First-principles data

Compound	Symmetry	Case	Method	Remark	Result
Ti₂TaZn (110)	P4/mmm	6.8 Å film	BEEF-vdW	doubtful: the cells may differ in a second way, such as a distortion that only some of them made, so their differences needn't come from the stated change	work function 4.53 eV
ZrInAl₂ (100)	I4̄m2	8.0 Å film	DFT (r2SCAN)	-	mean distance to the nearest neighbour 2.798 Å; distance between the film's outermost nuclei 6.333 Å; shortest distance between two atoms 2.632 Å
Ba₂Au₃Si	Pmm2	neutral Ba vacancy (next to 8 Au and 4 Si), 24-atom cell	r²SCAN+SOC	-	density of states within about 0.4 eV of the Fermi level 0.503 states/eV per atom
BaMg₃ (110)	Fm3̄m	16.5 Å film	vdW-DF-cx	doubtful: it includes the strain energy of another functional's geometry	surface energy 0.81 J/m2
CdZnSn2As4	I-4	-	DFT-PBEsol	-	formation energy -0.11 eV/atom
InAl₅P₆	C222	neutral In on the P site (next to 4 Al), 24-atom cell	DFT (LDA)	-	net spin moment of the cell 0.000 μB; largest spin moment on one atom 0.000 μB
Ti₃MoC₄ (010)	C2/m	6.1 Å film	DFT-PBEsol	-	density of states within about 0.2 eV of the Fermi level 0.477 states/eV per atom
Zr₂WTiTe₈	P1̄	Ta dopant on a Zr site, 1 in 6	PET-MAD-S 1.6 (machine-learned potential)	doubtful: it includes the strain energy of another functional's geometry	substitution energy 1.62 eV
BaPdP (110)	I4₁md	12.4 Å film	HSE12	-	calculated band gap 0.00 eV
IrCu	C2/m	-	vdW-DF	doubtful: it includes the strain energy of another functional's geometry	formation energy 0.18 eV/atom
NbPtSi	Pnma	-	M06-SX	-	density of states within about 0.4 eV of the Fermi level 0.351 states/eV per atom
Hg₂Zn₆SeS₇	P1	middle pair	DD-r²SCANH	-	calculated widest gap near the Fermi level 2.297 eV; calculated gap between filled and empty levels 2.297 eV
In₂SbSe	C2/m	-	hybrid DFT (HSE06)	-	volume 26.3 Å³/atom
Ir₂Cu₃Al₃	P3m1	-	hybrid DFT (HSE06)	-	density of states within about 0.4 eV of the Fermi level 0.285 states/eV per atom
Sc₆Te₃SeS₂ (010)	C2/m	5.8 Å film	DFT (r2SCAN)	-	calculated band gap 0.00 eV
IrCo3Ni2	P3m1	-	hybrid DFT (HSE06)	doubtful: it includes the strain energy of another functional's geometry	formation energy -0.03 eV/atom
KAuCdS2	P2/c	As substituting for S, 1 in 12	r²SCAN+D3(BJ)-ATM	-	net spin moment of the cell 1 μB; largest spin moment on one atom 0.308 μB
Hf3ZrO	Pm-3m	-	DFT (r2SCAN)	-	density of states within about 0.4 eV of the Fermi level 0.677 states/eV per atom
MnCo₅Ni₄	Pmmm	-	SevenNet-0 (machine-learned potential)	-	elastic Debye temperature 378.0 K
β-Al2TiO5	Cmcm	Ge substituting for O (next to 3 Al and 1 Ti), 1 in 30	DFT (r2SCAN)	-	calculated widest gap near the Fermi level 2.227 eV; calculated gap between filled and empty levels 1.196 eV
Sc2CS	P63/mmc	(11-20) surface, 3.4 Å film	DFT-PBEsol	-	ionization potential 4.07 eV
W₄MoSi₁₀	Immm	-	DFT (r2SCAN)	-	density of states within about 0.4 eV of the Fermi level 0.097 states/eV per atom
La₂CuSi	R3m	neutral O at an interstitial site, 32-atom cell, from the pure elements	DFT-PBEsol	-	formation energy -5.35 eV
LaMn₂SiN (100)	Cmcm	3.8 Å film	r²SCAN+SOC	not the ground state; doubtful	work function 3.08 eV